{"formula": "interstitial B in a stack of amorphous HfO2 between TiN(001) electrodes", "case": "1.3 Å from the electrode's outer plane at interface 1, 8.6×10¹³ per cm²", "xc": "HSE06", "remark": "one site in one model; another form of the defect shifts it differently; only its sign was checked against measurements", "electron Schottky barrier shift (positive if the effective work function rises) [eV]": 0.01}